Computed values

gas-phase reaction GeH3(NEt2) → GeH2 + HNEt2; ωB97M-V//PBE0-D3(BJ) (remark: not checked against measurements); reaction enthalpy at 298 K 134.4 kJ/mol; reaction Gibbs free energy at 298 K and 1 bar 88 kJ/mol; reaction Gibbs free energy at 500 K and 1 bar 55 kJ/mol; reaction Gibbs free energy at 700 K and 1 bar 24 kJ/mol
alpha-quartz O₂Si, Re-for-Si substitution, charge -1, spin 2, about C2 symmetry, nucleus: O with 2 Si at 1.60 to 1.62 Å, 4.04 Å from the atom with the most spin, mean of 2 alike; r²SCAN on HSE06 geometries (remark: the ground state is unsure); e²qQ/h for ¹⁷O -5.01 MHz; integrated spin magnetization in the atom's Voronoi volume 0.004 electrons
amorphous hydrogenated silicon carbonitride (a-SiCN:H) containing 39 at.% hydrogen (Si₃₆N₂₂C₂₈H₅₄ model), one NH3 molecule; rev-vdW-DF2 on r²SCAN+rVV10 geometries (remark: not checked against measurements; the glass is a bond-switching model); dissolution energy at the most favourable site (referenced to the free gas, negative for binding, 5-cell median) -0.53 eV
β-Si3N4 (P63/m), P on Si's site, charge +1, no free-carrier scattering, averaged over directions; PBEsol (partly with r²SCAN force constants) + T-matrix and Boltzmann transport (remark: the same calculation in r2SCAN missed its lab check on dopants that give free carriers; the defect's scattering is probably a little low; this method makes the pure crystal's conductivity far too high; a defect's relative effect may be much too large); concentration of defects at which the phonon thermal conductivity at room temperature falls by 10% 1.3e+20 per cm³
surface-hydroxylated (0001) α-Al₂O₃ (areal density of bridging OH = 15.3 nm⁻²), C atom (in CH3AlCl; bonded to 3 H and Al) of the adsorbed product of the step O-H* + AlMe2Cl → O-AlMeCl* + CH4, coverage 0.73 per nm²; r²SCAN+rVV10 (remark: the product may have lower forms); length of the shortest carbon–hydrogen bond 1.09 Å; max. C-H bond distance 1.10 Å; d(C–Al) 2.00 Å; height along the surface normal, measured from the adsorbate-free slab's topmost heavy atom 2.6 Å
otherwise adsorbate-free Ge(001)-(2×1) capped by one monolayer of Si, reaction H* + H* → H2(g) (recombinative desorption) at the two atoms of one dimer (Si-H and Si-H), 2.56 nm² cell; transition-state theory on r²SCAN+rVV10 (remark: this method missed its lab check on barriers); log10 of the rate constant in s⁻¹ at 300 °C -7.6; log10 of the rate constant in s⁻¹ at 400 °C -4.5; log10 of the rate constant in s⁻¹ at 500 °C -2.1
Mo3Al (Pm-3n), free-standing 0.68 nm thick (100) film, 5 atomic layers, both faces Al/Mo-terminated; PBEsol + non-self-consistent spin-orbit coupling on rescaled r²SCAN geometries (remark: functionals differ widely on its moments); density of states at the Fermi level 0.751 states/(eV atom)
reaction Al(CH3CH(CH2)CH3)2(CH2CHCH2)* → Al(CH3CH(CH2)CH3)2* + CH2CHCH2* on Al/Ni-terminated NiAl(110); harmonic transition-state theory on RPBE//rev-vdW-DF2 (remark: the reactant is unbound in this method, so this means little); 200 °C forward rate constant, log10(k/s⁻¹) 10.9; 300 °C forward rate constant, log10(k/s⁻¹) 11.2; 400 °C forward rate constant, log10(k/s⁻¹) 11.4
InGaZnO₄ in a low-density amorphous state at 4.75 g/cm³, In atom (bonded to 5 O; to 6 O without the defect; 2.42 Å from the defect) at an O vacancy (charge 0; the missing O was bonded to 2 In and 1 Ga; nearest metals Ga at 1.9 Å, In at 1.9 Å, In at 2.4 Å, Zn at 3.3 Å and Zn at 3.4 Å); HSE06 on r²SCAN geometries (remark: such values missed their lab check, which had only other elements; a learned potential made the glass; the structure isn't a minimum in HSE06); ¹¹⁵In NQCC (C_Q) 194 MHz
Sc at the Σ5 (310)[001] symmetric tilt grain boundary of Cu (fcc), substituting for Cu, 2.47 solute atoms per nm²; LAK + Landauer transport (remark: the same calculation in r2SCAN missed its lab check on pure metals' clean boundaries; may not be converged); change in specific resistance relative to the clean grain boundary 0.147 fΩ m²; specific resistance 0.304 fΩ m²; mean reflection coefficient for electrons 25.8 %; areal Landauer conductance 0.8482 ×10¹⁵ S/m²
4 ML WSe₂ film with layer sequence (AbA)(CaC)(BcB)(CbC), sites lettered from the bottom, anions in capitals; optB86b-vdW (remark: not checked against measurements); Δz between the facing atomic planes of layers 1 and 2 (bottom layer = 1) 3.199 Å; Δz between the facing atomic planes of layers 2 and 3 (bottom layer = 1) 3.199 Å; Δz between the facing atomic planes of layers 3 and 4 (bottom layer = 1) 3.189 Å
AlH₂F on W(110); detailed balance with unit sticking on optB88-vdW//rev-vdW-DF2 (remark: the same calculation in rev-vdW-DF2 missed its lab check on binding energies; some starts fell apart, so it may be short-lived); log₁₀ of the desorption rate coefficient in s⁻¹ at 200 °C -16.4; log₁₀ of the desorption rate coefficient in s⁻¹ at 300 °C -10.7; log₁₀ of the desorption rate coefficient in s⁻¹ at 400 °C -6.7
single Hf adatom on a free-standing pristine 1T-TiS₂ monolayer; r²SCAN+rVV10 (remark: not checked against measurements; a trap on the path costs more to leave); barrier to cross the sheet from its landing position 1.45 eV
Rh (Fm-3m), Se on Rh's site at the coherent twin boundary on (111); PBEsol on r²SCAN geometries (remark: not checked against measurements); segregation energy at the site closest to the fault plane (negative = bound) -0.103 eV
otherwise H-covered Si(111), band of the scissor of PH2 bonded to Si (one mode per cell) at the reacting site after the step PH3(g) → PH2* + H* (at two neighbouring top atoms (bare Si and bare Si)), 1.2 nm² cell; PBEsol (remark: the product may have lower forms); band position (harmonic approximation) 1021 cm⁻¹
Mo(cyclo[CCHCHCHCHCH])(C6H6) adsorbed on Mo/N-terminated β-Mo2N(001); optB88-vdW//rev-vdW-DF2 (remark: the same calculation in rev-vdW-DF2 missed its lab check); ΔEf (vs. Mo(s), CH₄(g), H₂(g)) 10.02 eV
atomic Cu adsorbed on Al-terminated θ-CuAl2(001) precovered with 5.5 Cl per nm², 1.46 nm² cell; RPBE//rev-vdW-DF2 (remark: the same calculation in rev-vdW-DF2 missed its lab check on clean surfaces; the surface itself rearranges; an adsorbed atom has sunk below the surface); E_f vs. bulk Cu -0.13 eV; weakening of adsorption relative to the clean surface (positive if weaker) -0.45 eV
wurtzite Ga₀.₇₅Sc₀.₂₅N doped with 8.33% In on the cation sites, stress-free, one quasi-random Ga32Sc12In4N48 cell; LDA (remark: not checked against measurements); a-axis lattice parameter 3.266 Å; c-axis lattice constant 5.195 Å
slab model of the orthorhombic Pca21 HfO₂ (111) surface (free-standing, 5 cation layers), polar axis c, at +3% biaxial strain, bare; r²SCAN on r²SCAN+rVV10 geometries (remark: not checked against measurements; includes the effect of the field from its faces' net charge); surface excess energy per unit area, averaged over both sides and referenced to the equally strained crystal 1.548 J/m^2; energy with respect to strain-free monoclinic bulk (P21/c) 577.4 meV per cation
pristine Mo(110), reaction SiH3(NiPr2) → SiH3* + NiPr2* (SiH3(NiPr2) = (diisopropylamino)silane) at a full inhibitor layer of butanethiol (bound by BuSH → C4H9S* + ½ H2; 5.9 per nm²), 1.54 nm² cell; rev-vdW-DF2//r²SCAN+rVV10 (remark: not checked against measurements; a structure isn't fully relaxed; from a constrained structure, not a true saddle; the inhibitors move aside, over an unknown barrier); ΔE‡ relative to the separated reactants 5.78 eV; ΔE‡ (from the adsorbed state) 6.16 eV; TS energy on the inhibited surface relative to that on the uninhibited surface, each at its best site 8.16 eV
(2×1) phase of H-covered Ge(001), reaction SiH2(g) + H* → SiH3* (insertion in a surface bond) at a surface Sn atom next to Ge, 2.56 nm² cell; rev-vdW-DF2//r²SCAN+rVV10 (remark: not checked against measurements; a structure isn't fully relaxed); reaction energy ΔE, separated reactants → product -2.92 eV
amorphous In-Ga-Zn oxide (In:Ga:Zn = 5:1:6), Ga atom (bonded to 4 O; 3.30 Å from the defect) at interstitial H (charge -1; as a hydroxyl; nearest metals Zn at 2.4 Å, Zn at 2.5 Å, In at 2.6 Å, In at 2.6 Å and In at 3.1 Å); r²SCAN (remark: such values missed their lab check; a learned potential made the glass; it may ionize in a larger cell; metals trap two of the electrons, and in HSE06 such forms are almost never as stable as charge +1; includes a lasting rearrangement of the glass); C_Q(⁷¹Ga) 24.8 MHz; ηQ 0.25
the gas-phase dissociative electron attachment e⁻ + Hdmap → (CH3)2NCH2CHCH3⁻ + OH, parent molecule: 1-dimethylamino-2-propanol; ωB97M-V//ωB97X-D3(BJ) (remark: not checked against measurements); thermodynamic threshold (T = 0 K) 4.05 eV
CCHCHC on O/Ru(0001) at an O precoverage of 9.8 atoms/nm², 1.02 nm² cell; rev-vdW-DF2; q_Bader(ads) -0.57 e; Δφ on adsorption -0.69 eV; highest-frequency harmonic mode of the adsorbate 3092 cm⁻¹